[DD-PBE0 on HSE06 geometries] HfO2 (Pca21), La on Hf's site next to Ta on Hf's site, charge -3, spin 1/2, about C1 symmetry, nucleus: O with 1 Ta at 2.00 Å, 1 Hf at 2.04 Å and 1 La at 2.45 Å, 2.0 Å from the atom with the most spin (remark: the electron may be partly the host's own): isotropic ¹⁷O hyperfine constant A_iso = -1.14 MHz, electron–nuclear dipolar coupling constant T for ¹⁷O (A∥ = A_iso + 2T) = -6.73 MHz, oxygen-17 quadrupole coupling constant (QCC) = 2.03 MHz, atomic spin population (Voronoi partitioning) = 0.060 electrons
[r²SCAN on HSE06 geometries] α-alumina (R-3c, #167), S dopant on an O site (S_O), charge +1, spin 1/2, about C2 symmetry, nucleus: O with 4 Al at 1.84 to 2.06 Å, 2.74 Å from the atom with the most spin, mean of 2 alike (remark: this charge is never the stable one; in a test radical the isotropic part was over 25% off the all-electron value): isotropic ¹⁷O hyperfine constant A_iso = -3.32 MHz, electron–nuclear dipolar coupling constant T for ¹⁷O (A∥ = A_iso + 2T) = -2.56 MHz
[DD-PBE0 on HSE06 geometries] monoclinic zirconia, Ru dopant on a Zr site (Ru_Zr), charge +1, spin 3/2, about C1 symmetry, nucleus: O with 1 Ru at 1.93 Å and 2 Zr at 2.12 Å, 1.93 Å from the atom with the most spin: isotropic ¹⁷O hyperfine constant A_iso = -3.40 MHz, electron–nuclear dipolar coupling constant T for ¹⁷O (A∥ = A_iso + 2T) = -4.34 MHz, oxygen-17 quadrupole coupling constant (QCC) = -4.66 MHz, atomic spin population (Voronoi partitioning) = 0.096 electrons
[PBEsol on HSE06 geometries] ordered Hf0.5Zr0.5O2 (Pc, #7), O–Si complex (O_i–Si_Hf), polar orthorhombic phase, Hf and Zr in alternate (001) planes, charge -1, spin 1/2, about C1 symmetry, nucleus: O with 2 Zr at 2.03 to 2.18 Å and 1 Hf at 2.12 Å, 4.57 Å from the atom with the most spin (remark: this charge is never the stable one): isotropic ¹⁷O hyperfine constant A_iso = -3.96 MHz, electron–nuclear dipolar coupling constant T for ¹⁷O (A∥ = A_iso + 2T) = -4.27 MHz, oxygen-17 quadrupole coupling constant (QCC) = 1.20 MHz, atomic spin population (Voronoi partitioning) = 0.026 electrons